First-principles data

1. InNa₃Rb₂O₄ in Pnnm: HSE06 calculated band gap E_g 3.56 eV